We ran r²SCAN+rVV10 on a gain peak (mostly the antisymmetric Si-O stretch of O bonded to two Si) in the infrared difference spectrum (after less before, reacting groups only, field normal to the surface, 20 cm-1 line width) of the step O-H* + SiH3(NiPr2) → O-SiH3* + HNiPr2 on amorphous SiO2 surface with 4.1 OH groups per nm² (cell area 1.5 nm²) (remark: not checked against measurements; one small patch, and a learned potential made the glass; the product may have lower forms) and found that its increase in IIR per cell, reported as one line of the same peak amplitude is 120 km/mol.